| Crystal | Space group | System | Method | Remark | Result |
|---|---|---|---|---|---|
| In2GaBP4 | I-42m, #121 | lattice parameters set to In2GaBAs4 values | DFT-r2SCAN | - | mean NN distance 2.291 Å; mean radius of the first coordination shell around the phosphorus site 2.111 Å |
| SnSi4C7 | Amm2, #38 | lattice parameters set to GeSi4C7 values | r²SCAN+rVV10 | - | mean NN distance 1.599 Å; average Sn-site bond length (3 nearest neighbors) 1.883 Å |
| Ba3VN3 | Cmcm, #63 | lattice parameters set to Sr3VN3 values | DFT-r2SCAN | - | mean NN distance 2.167 Å; average Ba-site bond length (5 nearest neighbors) 2.760 Å |
| Pt3Ni3Mg2 | Pmmm | on the lattice of Pt3Ni3Zn2 | DFT-r2SCAN | - | mean NN distance 2.590 Å; average Mg-site bond length (12 nearest neighbors) 2.647 Å |
| ordered In0.75Ga0.25Se0.75S0.25 | R3m, #160 | under +3.6% shear between [11-20] and [0001] | r²SCAN+D3(BJ) | - | mean NN distance 2.567 Å; d_min(Se–first shell) 2.510 Å; maximum first-shell Se–neighbour separation r_max 2.621 Å |
| KRuBi2O6 | R3 | -3.6% biaxial strain in the (0001) plane, other dimensions held | DFT-PBEsol | - | mean NN distance 2.052 Å; d_min(Bi–first shell) 2.171 Å; maximum first-shell Bi–neighbour separation r_max 2.413 Å |
| HoAl2 | Fd-3m | +3.6% uniaxial strain along [001], other dimensions held | DFT-PBEsol | not the ground state | mean NN distance 2.907 Å; d_min(Al–first shell) 2.746 Å; maximum first-shell Al–neighbour separation r_max 2.795 Å |
| ordered Ba0.5Sr0.5ZrO3 | Imm2, #44 | uniaxial [100] strain of +2%, laterally clamped | DFT-r2SCAN | - | mean NN distance 2.217 Å; d_min(O–first shell) 2.094 Å; maximum first-shell O–neighbour separation r_max 2.126 Å |
| TiFe2Zn | P4/mmm, #123 | lattice parameters set to TiFe2Cd values | DFT-r2SCAN | doubtful | mean NN distance 2.693 Å; average Zn-site bond length (14 nearest neighbors) 2.871 Å |
| VTiSi4 | F222, #22 | +3% biaxial (001) strain at constant perpendicular cell length | DFT-r2SCAN | - | mean NN distance 2.508 Å; d_min(V–first shell) 2.536 Å; maximum first-shell V–neighbour separation r_max 2.817 Å |
| ordered In0.2Al0.8As0.2Sb0.8 | Imm2, #44 | lattice parameters set to GaAl4AsSb4 values | DFT-r2SCAN | - | mean NN distance 2.576 Å; average In-site bond length (4 nearest neighbors) 2.711 Å |
| Cr2Fe5Pd3 | P2/m, #10 | under +2.25% shear between [001] and [010] | DFT-r2SCAN | doubtful: the cells may be in different spin or electronic states, so their differences needn't come from the stated change | mean NN distance 2.579 Å; d_min(Cr–first shell) 2.510 Å; maximum first-shell Cr–neighbour separation r_max 2.735 Å |
| Hf2C | P-3m1, #164 | lattice parameters set to Ta2C values | DFT-r2SCAN | - | mean NN distance 2.188 Å; average Hf-site bond length (3 nearest neighbors) 2.188 Å |
| GaAl2P3 | Cc, #9 | uniaxial [100] strain of +2%, laterally clamped | DFT-HSE06 | - | mean NN distance 2.376 Å; d_min(Al–first shell) 2.375 Å; maximum first-shell Al–neighbour separation r_max 2.396 Å |
| Ba2CaCu2Tl2O8 | I4/mmm, #139 | uniaxial [100] strain of +2.4%, laterally clamped | DFT-r2SCAN | - | mean NN distance 2.111 Å; d_min(Cu–first shell) 1.924 Å; maximum first-shell Cu–neighbour separation r_max 1.970 Å |
| ordered CdSnSe1.75Te0.25 | Pmm2, #25 | lattice parameters set to Cd4Zn4Se7Te values | DFT-PBEsol | - | mean NN distance 2.634 Å; average Sn-site bond length (4 nearest neighbors) 2.773 Å |